Q: What does N12 give for the (10-10) surface of Sc3Ru2IrAl3 in P-62m (5.9 Å film) (remark: doubtful: it includes the strain energy of another functional's geometry)?
A: The surface energy is 1.94 J/m².

Task: estimate the vdW-DF2 result for ScSr2O3Cl(100) surface in No. 129 (film 8.1 angstroms in thickness) (remark: doubtful: it includes the strain energy of another functional's geometry).
Answer: surface energy 0.88 J/m²

Q: What does r2SCAN give for the (11-20) surface of Ir3Co in P-6m2 (6.7 Å film) (remark: doubtful)?
A: The surface energy is 2.95 J/m².

Task: estimate the PBEsol result for the (11-20) surface of Mn2Co2SiGe in P-6m2 (4.0 Å film).
Answer: surface energy 2.11 J/m²

Q: What does HSE06 give for AgZr5(101) surface in No. 123 (film 6.1 angstroms in thickness) (remark: doubtful: it includes the strain energy of another functional's geometry)?
A: The surface energy is 1.77 J/m².

Q: What does PBEsol give for the (0001) surface of Sr3RhN3 in P63/m (5.3 Å film)?
A: The surface energy is 0.70 J/m².

Q: What does PET-OMat-S (machine-learned potential) give for a (11-20)-oriented surface of AgInSe2 (silver indium selenide) in No. 156 (film 8.6 angstroms in thickness)?
A: The surface energy is 0.13 J/m².

Task: estimate the BEEF-vdW result for a (001)-oriented surface of ferberite (iron tungstate) in No. 13 (film 4.9 angstroms in thickness) (remark: doubtful: it includes the strain energy of another functional's geometry).
Answer: surface energy 0.70 J/m²

Q: What does HISS+SOC give for CrTa3(110) surface in No. 123 (film 8.9 angstroms in thickness) (remark: doubtful: it includes the strain energy of another functional's geometry)?
A: The surface energy is 2.95 J/m².

Q: What does r2SCAN give for In2NiPt3La2(11-20) surface in No. 156 (film 6.9 angstroms in thickness)?
A: The surface energy is 1.12 J/m².

Q: What does HSE06 give for BaSiTe3(100) surface in No. 2 (film 11.3 angstroms in thickness) (remark: doubtful: it includes the strain energy of another functional's geometry)?
A: The surface energy is 0.08 J/m².

Task: estimate the r2SCAN+rVV10 result for CoIr(001) surface in No. 62 (film 10.3 angstroms in thickness) (remark: doubtful: it includes the strain energy of another functional's geometry).
Answer: surface energy 3.02 J/m²

Task: estimate the PET-OMAD-S (machine-learned potential) result for a (100)-oriented surface of MoP2 (molybdenum diphosphide) in No. 36 (film 7.8 angstroms in thickness).
Answer: surface energy 2.38 J/m²

Task: estimate the HSE06 result for Cu2PSe4(101) surface in No. 121 (film 4.8 angstroms in thickness) (remark: doubtful: it includes the strain energy of another functional's geometry).
Answer: surface energy 0.14 J/m²

Q: What does SCAN+rVV10 give for Cd5S2Se2Te(010) surface in No. 8 (film 4.3 angstroms in thickness) (remark: doubtful: it includes the strain energy of another functional's geometry)?
A: The surface energy is 0.38 J/m².

Q: What does r2SCAN give for the (101) surface of TiTa in P4/mmm (10.3 Å film)?
A: The surface energy is 2.51 J/m².

Q: What does PBEsol give for the (11-20) surface of Mo2GaC in R3m (6.0 Å film)?
A: The surface energy is 2.60 J/m².

Task: estimate the PBEsol result for the (100) surface of Hg3Zn2Te5 in Imm2 (8.9 Å film).
Answer: surface energy 0.22 J/m²

Q: What does WC give for NbTiGe(10-10) surface in No. 189 (film 5.9 angstroms in thickness) (remark: doubtful: it includes the strain energy of another functional's geometry)?
A: The surface energy is 2.51 J/m².

Task: estimate the r2SCAN result for CuAsO4(110) surface in No. 109 (film 6.7 angstroms in thickness).
Answer: surface energy 0.51 J/m²

Task: estimate the r2SCAN+D4 result for the (100) surface of Cd2ZnTe3 in C2 (20.2 Å film).
Answer: surface energy 0.37 J/m²

Q: What does r2SCAN+SOC give for MoTaSi2C4(11-20) surface in No. 156 (film 7.8 angstroms in thickness) (remark: doubtful: it includes the strain energy of another functional's geometry)?
A: The surface energy is 2.15 J/m².

Task: estimate the PET-MAD-S 1.6 (machine-learned potential) result for the (110) surface of Y3Rh2In in P4/mmm (9.5 Å film).
Answer: surface energy 1.16 J/m²

Task: estimate the HSE06 result for Cu5ScY4(110) surface in No. 123 (film 9.6 angstroms in thickness) (remark: doubtful: it includes the strain energy of another functional's geometry).
Answer: surface energy 1.16 J/m²

Task: estimate the PBEsol result for CoTa(10-10) surface in No. 194 (film 8.6 angstroms in thickness).
Answer: surface energy 3.14 J/m²

Task: estimate the PET-OMat-S (machine-learned potential) result for CoCrV2(110) surface in No. 123 (film 8.1 angstroms in thickness).
Answer: surface energy 2.66 J/m²

Q: What does PBEsol give for the (100) surface of NbRhNi2 in Pmmn (8.5 Å film)?
A: The surface energy is 2.51 J/m².

Q: What does PBEsol give for the (100) surface of SrPtAuAl5 in Imm2 (10.3 Å film)?
A: The surface energy is 1.26 J/m².

Task: estimate the r2SCAN result for the (100) surface of Ta2Ge in Pnma (13.6 Å film).
Answer: surface energy 3.12 J/m²

Task: estimate the PBEsol result for Ni4PdSc5(110) surface in No. 123 (film 6.7 angstroms in thickness).
Answer: surface energy 1.45 J/m²

Q: What does GAM give for AlCu2Ag(110) surface in No. 99 (film 4.3 angstroms in thickness) (remark: doubtful: it includes the strain energy of another functional's geometry)?
A: The surface energy is 1.24 J/m².

Q: What does PBEsol give for a (010)-oriented surface of Sc2Te3 (scandium(III) telluride) in No. 71 (film 8.7 angstroms in thickness)?
A: The surface energy is 0.36 J/m².